DFT results

Within HISS, NiGa in Cmcm is found to have a frequency of the lowest Γ-point optical mode (negative values denote imaginary frequencies) of 61.48 cm-1.
Within DFT-r2SCAN, SrMgNI in P-6m2 is found to have a frequency of the lowest Γ-point optical mode (negative values denote imaginary frequencies) of 41.70 cm-1.
Within DFT-r2SCAN, Gd3C in Immm is found to have a frequency of the lowest Γ-point optical mode (negative values denote imaginary frequencies) of 69.36 cm-1.
Pd3Cu5 in Cmmm (under uniaxial strain of +2.4% in the [001] direction, other dimensions fixed) was studied in DFT-PBEsol, where its frequency of the lowest Γ-point optical mode (negative values denote imaginary frequencies) equals 65.03 cm-1.
BaSr3Zn2 in P4mm (+2% uniaxial strain along [001]) was studied in SevenNet-0 (machine-learned potential), where its frequency of the lowest Γ-point optical mode (negative values denote imaginary frequencies) equals 30.20 cm-1.
NbPt2 in Immm (uniaxially strained by +3% along [010]) was studied in DFT-PBEsol, where its frequency of the lowest Γ-point optical mode (negative values denote imaginary frequencies) equals 99.31 cm-1.
Within PET-OMAD-S (machine-learned potential), ordered Zn0.5Hg0.5S in Pmn21 (biaxial ε_∥ = +1.5%, (001) plane) is found to have a frequency of the lowest Γ-point optical mode (negative values denote imaginary frequencies) of 19.80 cm-1.
AuAsO4 in I-4 was studied in DFT-PBEsol, where its frequency of the lowest Γ-point optical mode (negative values denote imaginary frequencies) equals 168.0 cm-1.
Sc2InC in R-3m was studied in HISS, where its frequency of the lowest Γ-point optical mode (negative values denote imaginary frequencies) equals 89.08 cm-1.
Within DFT-HSE06, RuPt4 in R-3m is found to have a frequency of the lowest Γ-point optical mode (negative values denote imaginary frequencies) of 41.68 cm-1.
GeTiN2O in I4mm was studied in AM05, where its frequency of the lowest Γ-point optical mode (negative values denote imaginary frequencies) equals 192.2 cm-1.
ordered In0.5Al0.5Ge in P4/mmm was studied in DFT-r2SCAN, where its frequency of the lowest Γ-point optical mode (negative values denote imaginary frequencies) equals 36.80 cm-1.
GaGe3C3N in Pm (fixed GaSi3C3N cell) was studied in DFT-r2SCAN, where its frequency of the lowest Γ-point optical mode (negative values denote imaginary frequencies) equals 148.3 cm-1, its ε_∞ (isotropic average) equals 6.501 and its static refractive index n(0) averaged over directions equals 2.550.
Within DFT-r2SCAN, AgSnF6 in P-1 (biaxial ε_∥ = -1.5%, (001) plane) is found to have a frequency of the lowest Γ-point optical mode (negative values denote imaginary frequencies) of 85.65 cm-1.
La2CoGe in R3m (fixed La2CoSi cell) was studied in DFT-r2SCAN, where its frequency of the lowest Γ-point optical mode (negative values denote imaginary frequencies) equals 46.36 cm-1.
Within r2SCAN+D3(BJ), B1 MgSe (uniaxially strained by +3.6% along [001]) is found to have a frequency of the lowest Γ-point optical mode (negative values denote imaginary frequencies) of 116.0 cm-1, an ε_∞ (isotropic average) of 5.752, a static refractive index n(0) averaged over directions of 2.398 and a refractive index difference n_e − n_o of 0.023. Experimentally, unstrained MgSe (rock salt, Fm-3m) has a refractive index of 2.44 (at 589 nm). Experimentally, unstrained MgSe (rock-salt, Fm-3m) has an electronic permittivity of 5.95.